formula, theory, remark, grain boundary energy [J/m²], excess volume per area [Å]
β-Sn (334)[1-10] symmetric tilt grain boundary, r2SCAN, this method missed its lab check; r2SCAN puts another bulk phase lower; a lower structure may exist; the boundary is a wide layer, 0.268, 0.50